Simulation summary

With PET-MAD-S 1.6+D3(BJ) (machine-learned potential), we obtain for Al4TeSe2S (P3m1) a B0 of 32 GPa. With MACE-MPA-0 (machine-learned potential), we obtain for MnNbO4 (No. 65) (remark: not the ground state) an average volume per atom of 12 A^3/atom. Calculations on Sn5Si3 (No. 215) with MACE-MPA-0 (machine-learned potential) yield a B0 of 59 GPa. Calculations on TiSiO4 (No. 65) with GW (G0W0 from PBE) yield a computed energy gap of 2.8 eV.